First-principles data

HSE06 gives C on O's site next to Mg on Zr's site in monoclinic ZrO2 [P21/c] (charge -1, spin 1/2, on the O site with 3 Zr at a mean 2.09 Å, about C1 symmetry, nucleus: Zr with 6 O at 2.10 to 2.29 Å and 1 C at 2.38 Å, 2.38 Å from the atom with the most spin) (remark: this charge is never the stable one; the isotropic part is numerically unsure by about 3 MHz; the isotropic part lacks core polarization) an isotropic hyperfine parameter a for zirconium-91 of -47.8 MHz.

DD-PBE0 on HSE06 geometries predicts that the Ta_Hf-Y_Zr complex in ordered Hf0.5Zr0.5O2 [Pc] (polar orthorhombic phase, Hf and Zr in alternate (001) planes, charge -1, spin 1/2, about C1 symmetry, nucleus: Zr with 7 O at 2.05 to 2.25 Å, 3.46 Å from the atom with the most spin) (remark: hardly checked against measurements for such a metal; the isotropic part is numerically unsure by about 3 MHz; the isotropic part lacks core polarization) has an isotropic hyperfine parameter a for zirconium-91 of -9.32 MHz.